| formula | case | method | d̄(S–host), top layer, threefold site [Å] | average bond length between S in the third atomic layer and its host neighbors [Å] | average S–host bond length for S in the sixth atomic layer [Å] |
|---|---|---|---|---|---|
| clean Ge(111)-2×2 with adatoms | neutral S atom on Ge's site, 1.66 nm² cell | r²SCAN+rVV10 | 2.40 | 2.48 | 2.52 |